When an interstitial O2 molecule in amorphous In-Ga-Zn oxide (In:Ga:Zn = 2:1:1) (at a site beside a void where it rests at charge 0 as a triplet O2 molecule, with O bonded to In at 2.61 Å, and O bonded to Zn at 2.30 Å, Fermi level at the conduction band minimum, against O2 gas) is calculated with HSE06 hybrid DFT (remark: a learned potential made the glass; not checked against measurements, and a related check on crystals missed; without dispersion; one site in one model; includes a lasting rearrangement of the glass), the formation energy (charge -1) is 0.64 eV and the formation energy (charge -2) is -0.03 eV.
When CO₂ on Rh(111) with 11.9 preadsorbed F atoms per nm² (1.01 nm² cell) is calculated with RPBE//rev-vdW-DF2 (remark: the same calculation in rev-vdW-DF2 missed its lab check on clean surfaces; it binds differently on the clean surface), the change in adsorption energy from the clean surface (positive if weaker) is 0.27 eV.
When a freestanding (001)-oriented tetragonal Hf₀.₅Zr₀.₅O₂ (P42/nmc) thin film with a thickness of 6 cation layers (indexed on a 3.6 × 3.6 × 5.2 Å cell, Hf and Zr in alternate planes, with 1 × (O added as a peroxide) on each face per 26 Å² cell) is calculated with r²SCAN+rVV10 (remark: not checked against measurements), the mean bond length of O bound to 2 cations (at the surface) is 2.01 Å, the mean Bader charge of O bound to 2 cations (at the surface) is -1.22 e, the mean bond length of O bound to 4 cations (at the surface) is 2.23 Å, the mean Bader charge of O bound to 4 cations (at the surface) is -1.33 e, the mean bond length of peroxide O bound to 2 cations (at the surface) is 2.21 Å and the mean Bader charge of peroxide O bound to 2 cations (at the surface) is -0.69 e.
When the etch step (*Si)3SiF + H2O(g) → (*Si)2SiF(OH) + *SiH (H2O breaking the Si-Si back bond) on Si(111) with every top Si atom bearing a single H (1.15 nm² cell) is calculated with ωB97M-V//r²SCAN+rVV10 (remark: r2SCAN+rVV10 missed its lab check on barriers), the activation barrier (from the adsorbed state) is 1.80 eV, the transition-state energy (relative to the separated reactants) is 1.59 eV and the reverse barrier is 1.90 eV.